First-principles data

## gas-phase dissociation MoO(OEt) → Mo(OEt) + O
PBE0-D3(BJ)//ωB97X-D3(BJ) results
remark: not checked against measurements
ΔE_diss(0 K): 6.51 eV